DFT results

Task: estimate the r2SCAN result for He_i in γ-pentaniobium trisilicide.
Answer: binding energy of one added He atom -1.94 eV, volume that one added He atom takes up 3.2 Å³ and change of the cell's net moment with one He atom added 0.00 μB

Task: estimate the r2SCAN+U result for He_i in La18Ni12O41 in #8.
Answer: binding energy of one added He atom -0.73 eV, volume that one added He atom takes up 4.7 Å³ and change of the cell's net moment with one He atom added 0.00 μB

Task: estimate the r2SCAN+rVV10 result for He_i in Y5SnTe5 in #12.
Answer: binding energy of one added He atom -0.19 eV, volume that one added He atom takes up 3.5 Å³ and change of the cell's net moment with one He atom added 0.00 μB

Q: What does r2SCAN give for He_i in Hf2V2C3 in #12?
A: The binding energy of one added He atom is -2.77 eV, the volume that one added He atom takes up is 4.8 Å³ and the change of the cell's net moment with one He atom added is 0.00 μB.

Task: estimate the r2SCAN result for interstitial He in Ti3NiAl2C in Fd-3m (remark: in a cell of 28 atoms).
Answer: binding energy of one added He atom -2.28 eV and volume that one added He atom takes up 2.1 Å³

Task: estimate the r2SCAN+rVV10 result for He_i in ordered ZnTe0.5Se0.5 in #160.
Answer: binding energy of one added He atom -0.49 eV, volume that one added He atom takes up 3.8 Å³ and change of the cell's net moment with one He atom added 0.00 μB

Task: estimate the r2SCAN result for interstitial He in Zr4CuN2 in Cmcm.
Answer: binding energy of one added He atom -2.63 eV, volume that one added He atom takes up 2.5 Å³ and change of the cell's net moment with one He atom added 0.00 μB

Task: estimate the r2SCAN result for He_i in ordered Hf0.25Ti0.75N in #221 (remark: in a cell of 16 atoms).
Answer: binding energy of one added He atom -4.29 eV and volume that one added He atom takes up 6.5 Å³

Q: What does r2SCAN give for interstitial He in Ti3Ga2N in P4132?
A: The binding energy of one added He atom is -3.51 eV, the volume that one added He atom takes up is 7.2 Å³ and the change of the cell's net moment with one He atom added is 0.00 μB.

Task: estimate the r2SCAN result for He_i in Zr2V2C3 in #12.
Answer: binding energy of one added He atom -2.44 eV, volume that one added He atom takes up 4.3 Å³ and change of the cell's net moment with one He atom added 0.00 μB

Task: estimate the r2SCAN result for interstitial He in Ru2O5 in C2/c (remark: in a cell of 14 atoms).
Answer: binding energy of one added He atom -1.30 eV and volume that one added He atom takes up 6.2 Å³

Task: estimate the r2SCAN result for He_i in cubic zirconium trialuminide.
Answer: binding energy of one added He atom -2.66 eV, volume that one added He atom takes up 8.3 Å³ and change of the cell's net moment with one He atom added 0.00 μB